{"formula": "RhAs2", "sg": "P21/c", "case": "interstitial H", "xc": "DFT-HSE06", "remark": "further charges may be stable", "(+1/−1) CTL above the VBM [eV]": 0.64, "(+1/−1) CTL below the CBM [eV]": 0.09}
{"formula": "B4 ZnO", "case": "F(O)-V(Zn) complex", "xc": "DFT-HSE06", "(+1/0) CTL above the VBM [eV]": 0.36, "(+1/0) CTL below the CBM [eV]": 2.17, "(0/−1) CTL above the VBM [eV]": 0.75, "(0/−1) CTL below the CBM [eV]": 1.78}
{"formula": "ThCuTlSe3", "sg": "Cmcm", "case": "Mg(Cu)", "xc": "r2SCAN+rVV10 with HSE06 band edges", "remark": "further charges may be stable", "(+1/0) CTL above the VBM [eV]": 2.02, "(+1/0) CTL below the CBM [eV]": 0.24}
{"formula": "thortveitite-type In2Si2O7", "case": "V(O), 2c site (0, 0, 0.5)", "xc": "r2SCAN with HSE06 band edges", "remark": "further charges may be stable", "(+2/0) CTL above the VBM [eV]": 3.73, "(+2/0) CTL below the CBM [eV]": 0.99}